[DD-r2SCAN] zinc blende CdTe, F_{Te} defect, global-minimum configuration found for each charge state (remark: not checked against measurements): transition level (+1/-1) above Ev = 1.47 eV, pressure coefficient of the (+1/-1) transition level relative to the valence band maximum = -129 meV/GPa, pressure coefficient of EC − ε(+1/-1) = 212 meV/GPa
[HISS + one-dimensional multiphonon theory with HSE06 coupling] low quartz (SiO2), H_{i}–Al_{Si} complex, spin magnetic moments of 1 and 0 μB in charge states -1 and -2, respectively (remark: one charge is never the lowest (negative U); the pair isn't bound at some charges; one vibration describes it poorly; the repulsion is overstated; depends on where the coupling is taken; such values missed their lab check badly, and real capture can be far faster): electron capture cross-section σn at 300 K via direct multiphonon emission, defect charge q = -1 before capture = 4.3e-18 cm²
[DFT-r2SCAN] amorphous In-Zn oxide (In:Zn = 1:3), O atom (bonded to 1 In and 3 Zn; to 4 Zn without the defect; 2.59 Å from the defect) at two interstitial H from a split H2 (charge 0; as one H on metal and a hydroxyl; the metals nearest to either H are Zn at 1.6 Å, Zn at 1.7 Å, Zn at 2.5 Å, Zn at 2.5 Å and In at 2.7 Å) (remark: such values missed their lab check; a learned potential made the glass; includes a lasting rearrangement of the glass): electric quadrupole coupling constant C_Q of the O-17 nucleus = 2.95 MHz, EFG asymmetry parameter η = 0.62
[r2SCAN-D4/SMD//B3LYP-D4] hydrolysis of the Sn–O bond in the SnO2 cluster model Sn(OH)3-OSn(OH)3 by H2O in aqueous solution, hydrolyzed in pure water, 6 more waters included explicitly (remark: this method missed its lab check; includes the metal's uptake of water; the metal may hold too few waters; forms with a further bridge, which can be much lower, were left out): Gibbs energy of the activated complex for tin–oxygen bond rupture minus that of the isolated reactants at 25 °C = -79.8 kJ mol⁻¹, free energy of the product complex with respect to the isolated reactants at 25 °C = -113.1 kJ mol⁻¹
[DFT-r2SCAN] In on Ru's site in amorphous Ru72B28, mean over sites (remark: not checked against measurements; a learned potential made the glass; only 1 site gave a value; sites were chosen for an easy hop of the host's atom): energy barrier for hopping into an adjacent Ru vacancy = 0.35 eV
[r2SCAN+rVV10] cristobalite-like GeSe2 [I-42d], Pt_{Ge} defect: platinum Bader net charge at a total defect charge of +1 = 0.09 e, platinum Bader net charge at a total defect charge of -1 = 0.05 e, platinum Bader net charge at a total defect charge of -2 = -0.03 e, platinum Bader net charge at a total defect charge of -3 = 0.08 e, platinum Bader net charge at a total defect charge of -4 = 0.11 e
[DFT-PBEsol] Ru(0001) with no preadsorbed species, band of the symmetric In-C stretch of CH3 bonded to In (one mode per cell) at the reacting site after the step InMe3 → InMe2* + Me*, supercell cross-section 1.0 nm² (remark: such values missed their lab check in r2SCAN+rVV10; the product may have lower forms): wave number (harmonic) = 452 1/cm
[DFT-r2SCAN] Cl_i defect in amorphous In-Ga oxide, cation ratio In:Ga = 1:1, mean over sites, Fermi level at the conduction band minimum, against ½Cl2 (remark: a learned potential made the glass; not checked against measurements): defect formation energy, q = -1 = -0.57 eV